Calculated properties

Pb4SnSSe4 (R3m), (11-20) surface, 6.4 Å film
functional: r²SCAN
surface energy: 0.44 J/m²

KTlCl4 (I41/a), (001) facet, 11.3 Å film
functional: HSE
surface energy: 0.06 J/m²

BaMgBiH (P3m1), (11-20) facet, 12.0 Å film
functional: HISS
remark: doubtful: it includes the strain energy of another functional's geometry
surface energy: 0.59 J/m²

MgY3Ir3Zn2 (Amm2), (010) facet, 12.2 Å film
functional: PET-MAD-S 1.6 (machine-learned potential)
surface energy: 1.55 J/m²

Ca3LaGe2 (Pmc21), (110) facet, 8.5 Å film
functional: HSE
remark: doubtful: it includes the strain energy of another functional's geometry
surface energy: 0.84 J/m²

Rh2ZnIn5 (P42/m), (001) facet, 3.6 Å film
functional: HSE03
remark: doubtful: it includes the strain energy of another functional's geometry
surface energy: 1.25 J/m²

NbNi4P2 (P42/mnm), (001) facet, 3.5 Å film
functional: GGA-PBEsol
surface energy: 2.28 J/m²

Cd2ZnTe3 (C2), (100) facet, 20.2 Å film
functional: r²SCAN
surface energy: 0.28 J/m²

Pt3Pd7 (C2/m), (100) facet, 13.7 Å film
functional: r²SCAN+SOC
remark: doubtful: it includes the strain energy of another functional's geometry
surface energy: 1.98 J/m²

BeZn3S2Se2 (R3m), (11-20) facet, 9.5 Å film
functional: HSE
surface energy: 0.40 J/m²

Ba2Cu2O3 (C2/m), (100) surface, 6.5 Å film
functional: rVV10
remark: doubtful: it includes the strain energy of another functional's geometry
surface energy: 0.66 J/m²

Ca2BiF (P21/c), (001) surface, 3.4 Å film
functional: PET-MAD-S 1.6+D3(BJ) (machine-learned potential)
surface energy: 0.57 J/m²

ScAsTe (P4/nmm), (100) facet, 9.7 Å film
functional: GGA-PBEsol
surface energy: 0.98 J/m²

LaTaO4 (I41/a), (001) facet, 11.5 Å film
functional: r²SCAN
surface energy: 0.84 J/m²

Ir2CuAl4 (R-3m), (10-11) surface, 10.8 Å film
functional: GGA-PBEsol
surface energy: 2.16 J/m²

Au5Ag4Ge (P4/mmm), (101) facet, 11.4 Å film
functional: PET-OMat-S (machine-learned potential)
surface energy: 0.77 J/m²

TaW2 (C2/m), (001) facet, 18.2 Å film
functional: vdW-DF-cx
remark: doubtful: it includes the strain energy of another functional's geometry
surface energy: 3.99 J/m²

Co2Pd3Ni (P3m1), (11-20) facet, 5.3 Å film
functional: HSE
remark: doubtful: it includes the strain energy of another functional's geometry
surface energy: 1.59 J/m²

W4C3 (R-3m), (11-20) facet, 7.5 Å film
functional: r²SCAN+rVV10
surface energy: 2.90 J/m²

layered LiRhO2, (11-20) facet, 9.1 Å film
functional: LDA
remark: doubtful: it includes the strain energy of another functional's geometry
surface energy: 2.29 J/m²

TaMn4Al3 (P4/mmm), (110) surface, 8.5 Å film
functional: r²SCAN
surface energy: 1.72 J/m²

Sc2Cu2Sn (P4/mbm), (100) surface, 3.5 Å film
functional: r²SCAN
surface energy: 1.48 J/m²

Fe3RhCo2 (P4/mmm), (110) surface, 4.0 Å film
functional: GGA-PBEsol
surface energy: 2.45 J/m²

Y2InN (Cmcm), (001) surface, 7.2 Å film
functional: GGA-PBEsol
surface energy: 1.07 J/m²

Ti2NbMoC4 (R-3m), (11-20) facet, 4.6 Å film
functional: HISS
remark: doubtful: it includes the strain energy of another functional's geometry
surface energy: 3.76 J/m²

BeHgZn2S4 (R3m), (11-20) facet, 9.4 Å film
functional: r²SCAN
surface energy: 0.31 J/m²

LiFePb2O6 (C2/c), (001) facet, 8.5 Å film
functional: HSE
remark: not the ground state; doubtful: it includes the strain energy of another functional's geometry
surface energy: 1.12 J/m²

ScAgF4 (P21/c), (010) facet, 5.2 Å film
functional: GGA-PBEsol
surface energy: 0.22 J/m²

MoPt5 (Cmmm), (010) surface, 11.8 Å film
functional: GGA-PBEsol
surface energy: 1.97 J/m²

Au3AgCu2 (P4/mmm), (101) surface, 10.9 Å film
functional: PET-OMat-S (machine-learned potential)
surface energy: 1.02 J/m²

TiNb2Ga2 (P4/mbm), (101) surface, 12.4 Å film
functional: MACE-MPA-0 (machine-learned potential)
surface energy: 2.08 J/m²

ZrTiN2 (I41/amd), (001) surface, 4.4 Å film
functional: PET-OMAD-S (machine-learned potential)
surface energy: 1.38 J/m²